When an O-vacancy defect with NH added, near the a-SiO$_{2}$/a-InGaZnO$_{4}$ heterointerface (within non-crystalline InGaZnO$_{4}$, 0.8 Å from interface no. 1) is calculated with TASK (remark: one site in one model; one charge is only metastable; the same calculation in HSE06 missed its lab check), the +1/0 trap level above the valence band edge of amorphous InGaZnO$_{4}$ is -0.12 eV.
When an O vacancy with 2 neighboring O replaced by 2 N, near the a-Al$_{2}$O$_{3}$/a-InGaZnO$_{4}$ interface (within non-crystalline InGaZnO$_{4}$, 2.4 Å from interface no. 1) is calculated with HSE06 hybrid DFT (remark: one site in one model; a metastable level; a nearby site is lower; a lower state of another sort isn't counted; the defect moves or rebonds away from this site; includes a wider rearrangement of the stack; this method missed its lab check), the +1/0 trap level above the valence band edge of amorphous InGaZnO$_{4}$ is 1.05 eV.